DFT results

Calculations on C migration by the interstitial mechanism in hexagonal La2O3 (P-3m1) (path: the lowest for long-range travel within one plane, charge -2) with DFT-r2SCAN (remark: not checked against measurements) yield a migration energy of 1.95 eV. Calculations on migration of the Mg interstitial in monoclinic gallium oxide (path: the lowest for long-range travel along one line, charge +2) with DFT-PBEsol (remark: not checked against measurements) yield a migration energy of 0.48 eV. With RPBE, we obtain for diffusion of the interstitial H along the Σ3 (112)[1-10] symmetric tilt grain boundary in CsCl-type RhAl (remark: not checked against measurements) a migration barrier Em, [1-10] direction of 0.80 eV, a migration barrier Em, [11-1] direction of 0.86 eV, a lowest-direction migration energy relative to bulk of 0.46 eV and a migration barrier in the easiest direction minus the bulk's, plus the segregation energy of -0.46 eV. Calculations on diffusion of the Si vacancy along the coincidence interface of tetragonal MoSi2(110) with TiN(001) (6:12 heterointerface supercell, azimuthal angle 1.7°, misfit strain of 2.7% and -3.8% accommodated in TiN) with DFT-r2SCAN (remark: this method missed its lab check; an idealized interface) yield a migration barrier Em, [-111] direction of 0.71 eV, an activation energy for in-plane migration normal to [-111] of 0.71 eV, a lowest-direction migration energy relative to bulk of 0.13 eV and a migration barrier in the easiest direction minus the bulk's, plus the segregation energy of -1.90 eV. With DFT-r2SCAN, we obtain for diffusion of the O vacancy along the (01-12) twin boundary in corundum Al2O3 (defect charge state +2) (remark: not checked against measurements; no finite-size charge correction) a migration barrier Em, [2-1-10] direction of 1.23 eV, a migration barrier Em, [01-1-1] direction of 1.10 eV and a lowest-direction migration energy relative to bulk of -0.78 eV. Calculations on vacancy-mediated Si diffusion in titanium nitride (Fm-3m, cubic) (on the N sublattice, in a pair with one N vacancy) with optB86b-vdW on r2SCAN geometries (remark: not checked against measurements; activation energies built on it missed their lab check) yield a migration barrier in all three dimensions of 2.72 eV and a highest transition-state energy among the impurity hops, referenced to the ground-state impurity–vacancy complex of 2.59 eV. Calculations on the La vacancy on Si-terminated ThSi2-type LaSi2(112) (ideal cut, lowest-energy termination) with DFT-r2SCAN (remark: this method missed its lab check on pure metals' adatoms; a lower path may exist; this ideal face wouldn't be stable in equilibrium) yield a migration barrier perpendicular to [-110] of 1.81 eV and an effective diffusion barrier across [-110], formation energy plus migration barrier, stoichiometric crystal at 300 °C of 2.28 eV. With DFT-r2SCAN, we obtain for Al vacancy in Al8Mo3 (C2/m) (cell with β = 101°) (remark: this method missed its lab check on diffusion in compounds) a migration barrier along the a axis of 1.15 eV, a diffusion activation energy Q along the a axis, defect formation plus migration, stoichiometric composition at 300 °C of 3.28 eV, a migration energy along the b axis of 0.77 eV, a Qb (formation plus migration), stoichiometric composition at 300 °C of 2.90 eV and an Em (∥ b) from the lowest metastable minimum on the path of 0.66 eV.